Simulation summary

[r2SCAN+rVV10//rev-vdW-DF2] the reaction PF3* → PF2* + F* on Rh(211) (remark: the same calculation in rev-vdW-DF2 missed its lab check; the slab's lower magnetic state isn't used): ETS − EIS, with the adsorbed reactant as initial state = 0.57 eV, apparent activation energy relative to the gas-phase reactant = -1.70 eV
[r2SCAN+rVV10//rev-vdW-DF2] Mo3Al(110) [Pm-3n, No. 223], outer planes as cut: Mo2/Mo2/Al2/Mo2 at depths of 0.0/0.9/1.8/2.6 Å (remark: not checked against measurements): work function = 4.58 eV
[rev-vdW-DF2//r2SCAN+rVV10] germanium (100) surface, initially bare with p(2×2) buckled dimers, with 6.3 × 10¹⁴ F atoms/cm² adsorbed, removal of one surface atom as GeF(g), 1.28 nm² supercell (remark: not checked against measurements; an upper bound): energy required for removal at the least strongly held site found, any ligands being taken from the surface = 3.48 eV
[DFT (LDA)] polar orthorhombic (Pca21) HfO2 with Ce on 9.38% of the cation sites, zero stress, single Hf29Ce3O64 SQS cell, homogeneous polarization switching with polar and spacer layers interchanged (remark: not checked against measurements; another path to the same state is lower): polarization reversal barrier = 119.3 meV per formula unit
[transition-state theory on HSE06-D3(BJ)//r2SCAN+rVV10] non-crystalline HfO2 with 6.7 surface OH groups per square nanometer, reaction Ru(tmm)(CO)3 → Ru(tmm)(CO)2* + CO (Ru(tmm)(CO)3 = tricarbonyl(trimethylenemethane)ruthenium) at a full inhibitor layer of acetic acid (bound by AcOH + OH* → C2H3O2* + H2O; 6.7 per nm²), less one molecule per cell,, 1.19 nm² supercell, gas pressure 10 Pa (remark: not checked against measurements; a surface atom is drawn up, over an unknown barrier; from a constrained structure, not a true saddle; one patch of a glass that a learned potential made; the final products' energy is unknown; with estimated vibrations): log10 of the net rate per site in s⁻¹ at 150 °C, ignoring competing reactions = -55.3, log10 of the net rate per site in s⁻¹ at 250 °C, ignoring competing reactions = -44.9, log10 of the net rate per site in s⁻¹ at 350 °C, ignoring competing reactions = -37.7
[DFT (r2SCAN)] diamond cubic Si [Fd-3m, No. 227], oxygen-vacancy pair (O_{i}–V_{Si}), total magnetic moment 0 μB for q = 0 and 1 μB for q = -1 (remark: such energies were too low in their lab check): vertical photoionisation energy for electron release from charge state -1 = 0.26 eV, vertical photoluminescence energy for hole capture at charge -1 = 0.52 eV, vertical photoionisation energy for hole release from charge state 0 = 0.73 eV
[a collision-limit estimate on PBE0-D3(BJ)] the gas-phase reaction PdMe2(tmeda) → PdMe(tmeda) + Me, tmeda: tetramethylethylenediamine (remark: not checked against measurements): log₁₀ of the upper-bound high-pressure-limit rate coefficient in s⁻¹ at 200 °C = -8.2, log₁₀ of the upper-bound high-pressure-limit rate coefficient in s⁻¹ at 300 °C = -3.4, log₁₀ of the upper-bound high-pressure-limit rate coefficient in s⁻¹ at 400 °C = 0.0
[RPBE//r2SCAN+rVV10] clean AlN(10-10), reaction SiH4(g) → SiH3* + H* (dissociative adsorption; SiH3 goes to the Al atom and H to the N atom) at two top atoms that surface each other across a trough (bare Al and bare N), 1.23 nm² cell (remark: r2SCAN+rVV10 missed its lab check on barriers): activation energy from the adsorbed state = 0.54 eV, transition-state energy relative to the separated reactants = 0.51 eV, ΔE‡_rev = 1.55 eV
[r2SCAN ΔSCF on HSE06 geometries] nitrided SiO2 on the polar faces of 4H-SiC, Si atom (bonded to 3 O at 1.61 to 1.65 Å and 1 Si at 2.53 Å; 1.4 Å from the defect's centre; 4.7 Å into the amorphous SiO2 from the interface at the Si face (0001) of 4H-SiC) at an O vacancy (charge 0; 5.4 Å into the amorphous SiO2 from the interface at the Si face (0001) of 4H-SiC) in a stack (remark: atoms' shifts narrowly missed their lab check; one small model of the interface; the frozen core made Si's shifts 12% too large in test molecules): Si 2p binding energy shift with respect to the same atom without the defect = -0.67 eV
[RPBE//rev-vdW-DF2] dmbd adsorbed on Ru(0001), dmbd: 2,3-dimethylbutadiene (remark: the same calculation in rev-vdW-DF2 missed its lab check): binding energy to the surface (negative if bound) = -0.68 eV, E_form using CH4 gas and H2 gas as references = 5.83 eV
[ωB97M-V//ωB97X-D3(BJ)] gas-phase dissociation Sn(tBu)(NMe2)2⁻ → Sn(NMe2)2 + tBu⁻ (remark: not checked against measurements): E_diss at 0 K = 2.77 eV
[ωB97M-V//ωB97X-D3(BJ)] gas-phase ion-pair formation e⁻ + AsH2(OEt) → AsH2⁻ + OEt⁺ (rearranged) + e⁻ (remark: not checked against measurements): 0 K thermochemical threshold energy = 7.85 eV
[DFT (r2SCAN)] amorphous In-Ga-Zn oxide (In:Ga:Zn = 5:1:6), O atom (bonded to 4 Zn; 2.76 Å from the defect) at an O vacancy holding two H (charge +2; as one H on metal and a hydroxyl; the missing O was bonded to 1 In and 3 Zn; nearest metals Zn at 1.8 Å, In at 2.0 Å, Zn at 2.4 Å, Zn at 2.4 Å and In at 3.6 Å) (remark: such values missed their lab check; a learned potential made the glass; includes a lasting rearrangement of the glass): C_Q(¹⁷O) = 2.31 MHz, η (EFG) = 0.78
[HSE06 on r2SCAN geometries] amorphous oxide with a metal composition of In:Ga:Zn = 1:3:2, O atom (bonded to 2 Ga and 1 Zn; to 2 Ga and 2 Zn without the defect; 3.94 Å from the defect) at an O vacancy (charge +2; the missing O was bonded to 1 In, 1 Ga and 1 Zn; nearest metals In at 2.2 Å, Ga at 2.5 Å, Zn at 2.7 Å, Zn at 3.0 Å and Ga at 3.8 Å) (remark: such values missed their lab check; a learned potential made the glass; includes a lasting rearrangement of the glass; the sign means little, as η is near 1): C_Q(¹⁷O) = -4.77 MHz
[PBE0-D3(BJ)/SMD//B3LYP-D4] aqueous-phase attack of the HF2⁻ ion that cleaves the Si–N bond of Si(NH2)3-NH2 (a cluster representing silicon nitride), 3 extra explicit H2O, [etchant] = 1 M, associative pathway (remark: this method missed its lab check): G_rel of the reactant complex (RC) at 25 °C, with the infinitely separated reactants set to zero = 11.5 kJ mol⁻¹, G_rel of the 1st TS (forming Si–F bond, 25 °C, zero at separated reactants) = 35.2 kJ mol⁻¹, Gibbs energy change from the separated reactants to the first intermediate (adduct) at 25 °C = -22.5 kJ mol⁻¹, relative Gibbs energy of the adduct INT2 (25 °C, separated reactants as zero) = -22.9 kJ mol⁻¹, relative free energy of TS2 at 25 °C (Si-N cleavage, separated reactants taken as zero) = 2.0 kJ mol⁻¹, Gibbs free energy of the product complex relative to the separated reactants at 25 °C = -59.9 kJ mol⁻¹
[HSE06-D3(BJ)//r2SCAN+rVV10] H-covered Si(110) surface, apart from the reacting sites, reaction Br* + H* → HBr(g) (recombinative desorption) at two bonded surface atoms (Si-Br and Ge-H), 1.25 nm² supercell (remark: r2SCAN+rVV10 missed its lab check on barriers): forward activation energy = 2.38 eV, backward barrier from the adsorbed products = 0.01 eV, overall energy barrier including desorption (largest rise from any state to a later one) = 2.77 eV
[hybrid DFT (HSE06)] BN [F-43m], vacancy of B next to a vacancy of N, charge +2, spin 1, about C3v symmetry, nucleus: N with 3 B at 1.52 to 1.53 Å, with the most spin, mean of 3 alike: p-projected spin magnetization within the atom's PAW sphere = 0.391 electrons
[HSE06 on r2SCAN geometries] amorphous In-Ga-Zn oxide (In:Ga:Zn = 4:2:3), Zn atom (with a share of the trapped electrons; neighbours O at 1.94, 2.07 and 2.08 Å; nearest metal In at 2.78 Å; 2.22 Å from the defect) at an O vacancy holding one H (charge -1; as H on metal; the missing O was bonded to 2 In and 2 Zn; nearest metals In at 2.1 Å, Zn at 2.2 Å, Zn at 2.3 Å, In at 2.4 Å and In at 2.8 Å) (remark: such values missed their lab check; a learned potential made the glass; it may ionize in a larger cell; metals trap two of the electrons, and in HSE06 such forms are almost never as stable as charge +1): ⁶⁷Zn NMR quadrupolar coupling parameter C_Q = 13.5 MHz, η (EFG) = 0.80
[r2SCAN-D4//ωB97X-D3(BJ)] the gas-phase dissociative electron attachment e⁻ + BMe(NMe2)2 → B(NMe2)2⁻ + CH3 (remark: not checked against measurements): 0 K thermochemical threshold energy = 4.14 eV
[rev-vdW-DF2] atomic F adsorbed on Si-terminated MnP-type RhSi(011) (axes b < a < c) (remark: this method missed its lab check on binding energies): harmonic Gibbs free energy of adsorption at 10 Pa and 200 °C = -4.47 eV, harmonic Gibbs free energy of adsorption at 10 Pa and 300 °C = -4.26 eV, harmonic Gibbs free energy of adsorption at 10 Pa and 400 °C = -4.05 eV
[HSE06 on r2SCAN geometries] amorphous oxide with a metal composition of In:Ga:Zn = 2:1:2, In atom (bonded to 6 O at 2.12 to 2.37 Å), undefected host, quenched structure no. 4 (remark: such values missed their lab check, which had only other elements; a learned potential made the glass): indium-115 quadrupolar coupling C_Q = 267 MHz
[LAK on r2SCAN geometries] melt-quenched amorphous InGaZnO4 (quench rate 3 K/ps), O atom (bonded to 1 In, 1 Ga and 1 Zn at 1.86 to 2.13 Å), undefected host, quenched structure no. 4 (remark: such values missed their lab check; a learned potential made the glass; the sign means little, as η is near 1): C_Q(¹⁷O) = 2.68 MHz
[B2GP-PLYP-D3(BJ)//ωB97X-D3(BJ)] electron-impact dissociative attachment of PFBr gas forming PBr and F⁻ (remark: not checked against measurements): 0 K thermochemical threshold energy = 1.36 eV
[HSE06-D3(BJ)//r2SCAN+rVV10] adsorbate-free Ge0.875Sn0.125(001)-(2×1) with its in-plane lattice constrained to that of Ge (−1.9%), reaction GeH4(g) → GeH3* + H* (dissociative adsorption) at the two atoms of one dimer (bare Ge and bare Ge), 2.56 nm² supercell (remark: r2SCAN+rVV10 missed its lab check on barriers; one random arrangement of the alloy): activation energy from the adsorbed state = 0.71 eV, transition-state energy relative to the separated reactants = 0.23 eV, ΔE‡_rev = 1.93 eV, maximum uphill energy along the reaction pathway, from any state to any later one = 0.71 eV